Task: estimate the optB88-vdW on rev-vdW-DF2 geometries result for an ordered monolayer of the sulfonic acid C6H6O3S (R-SO3H → RSO3* + ½ H2, R = phenyl) on pristine Ta(110) (molecules packed at 3.72 per nm², 2 to a cell) (remark: not checked against measurements; noisy by about 0.05 eV).
Answer: φ (uncoated substrate) 5.00 eV